r2SCAN+rVV10 gives SrCa2SnSe4 (P2/m) a shear modulus of elasticity of 31.6 GPa, a Young's modulus E of 78.8 GPa, a Poisson coefficient of 0.25, a crystal density of 4.56 g/cm3, a B of 52.1 GPa and a universal elastic anisotropy (A_U) of 0.94.
r2SCAN gives BaNi2Sb2 (C2/m) a shear modulus of elasticity of 25.3 GPa, a Young's modulus E of 65.6 GPa, a Poisson coefficient of 0.30, a crystal density of 7.13 g/cm3, a B of 47.9 GPa and a universal elastic anisotropy (A_U) of 1.9.
r2SCAN gives BaNi2Zn (R-3m) a shear modulus of elasticity of 25.7 GPa, a Young's modulus E of 68.2 GPa, a Poisson coefficient of 0.33, a crystal density of 6.44 g/cm3, a B of 63.2 GPa and a universal elastic anisotropy (A_U) of 3.4.
r2SCAN gives HfSnAs2 (P-6m2) a shear modulus of elasticity of 43.6 GPa, a Young's modulus E of 106 GPa, a Poisson coefficient of 0.22, a crystal density of 8.03 g/cm3, a B of 62.2 GPa and a universal elastic anisotropy (A_U) of 0.01.
r2SCAN predicts that YScPdAu (Amm2) has a shear modulus of elasticity of 27.2 GPa, a Young's modulus E of 74.5 GPa, a Poisson coefficient of 0.37, a crystal density of 8.54 g/cm3, a B of 93.2 GPa and a universal elastic anisotropy (A_U) of 0.61.
r2SCAN predicts that Hf5Co4Rh (P4/mmm) has a shear modulus of elasticity of 77.2 GPa, a Young's modulus E of 199 GPa, a Poisson coefficient of 0.29, a crystal density of 12.6 g/cm3, a B of 159 GPa and a universal elastic anisotropy (A_U) of 0.02.
r2SCAN+rVV10 gives Cs4Fe2S5 (P-1) a shear modulus of elasticity of 9.3 GPa, a Young's modulus E of 24.4 GPa, a Poisson coefficient of 0.30, a crystal density of 3.88 g/cm3, a B of 19.0 GPa and a universal elastic anisotropy (A_U) of 2.0.
r2SCAN predicts that Hf4RhAg (P4/mmm) has a shear modulus of elasticity of 60.3 GPa, a Young's modulus E of 158 GPa, a Poisson coefficient of 0.31, a crystal density of 13.1 g/cm3, a B of 136 GPa and a universal elastic anisotropy (A_U) of 0.35.